With TM, we obtain for HgGa2Se2 (C2/m) a hole mass (harmonic mean over directions) of 0.282 m_e.
With BEEF-vdW, we obtain for a Br-for-Te substitution in Te4Ti5 (#87) (sublattice concentration 1/12) (remark: doubtful: it includes the strain energy of another functional's geometry) a substitution energy of 0.43 eV.
With DFT (LDA), we obtain for an ultrathin sheet of HfTe5 (#8) (1 layer thick) (remark: doubtful) an ionization potential of 4.81 eV.
With r2SCAN+rVV10+SOC, we obtain for the (100) MgSrZn surface (#129) (d_slab = 9.0 Å) a work function of 2.92 eV.